First-principles data

LaAuO3 (space group P21/m), Co substituting for Au, 1 in 6 by CAM-B3LYP => calculated largest spacing between adjacent energy levels near the Fermi level 6.430 eV, calculated energy gap between occupied and unoccupied states 6.430 eV, total magnetization of the cell 2 μ_B, largest single-site spin moment (m_max) 1.813 μ_B
Sr₃Al₂SnGe(1 0 0) slab (space group No. 44), d_slab = 8.7 Å by DFT-PBEsol (remark: doubtful) => density of states within about 0.2 eV of the Fermi energy 0.459 states/eV per atom
Zr₂TaTe₆ (space group No. 12) by OFR2 (remark: doubtful: it includes the strain energy of another functional's geometry) => formation enthalpy -0.76 eV atom⁻¹
Ti2VN3 (space group P21/m), (010) surface, 5.9 Å film by DFT-PBEsol => work function Φ 3.55 eV